First-principles data

## amorphous HfO2 surface with an OH density of 6.7 nm⁻², MoO2Cl2 adsorbed on a full inhibitor layer of aniline (bound by aniline + OH* → C6H6N* + H2O; 4.2 per nm²), less one molecule per cell,, 1.19 nm² surface unit cell
r2SCAN+rVV10 results
remark: one patch of a glass that a learned potential made; the adsorbed precursor has a lower state, perhaps behind a barrier
nearest-neighbor distance from the molecule's Mo to surface O: 2.04 angstrom
nearest-neighbor distance from the molecule's O to surface Hf: 2.38 angstrom
precursor Mo height above the top non-hydrogen atom of the undisturbed layer: -4.0 angstrom
net QTAIM (Bader) charge of the adsorbed species: -0.22 e

## clean tungsten (110) surface, reaction Si(nBu)(OH)3 → C4H11O3Si* + H* (by O-H scission; Si(nBu)(OH)3 = butyltrihydroxysilane), A = 1.13 nm², P = 10 Pa
transition-state theory on rev-vdW-DF2//r2SCAN+rVV10 results
remark: this method missed its lab check on sticking probabilities; the adsorbed molecule has a nearly broken bond; with estimated vibrations
log10 of the net rate per site in s⁻¹ at 150 °C, ignoring competing reactions: 4.3
log10 of the net rate per site in s⁻¹ at 250 °C, ignoring competing reactions: 4.3
log10 of the net rate per site in s⁻¹ at 350 °C, ignoring competing reactions: 4.3
log10 of the net rate per site in s⁻¹ at 450 °C, ignoring competing reactions: 4.2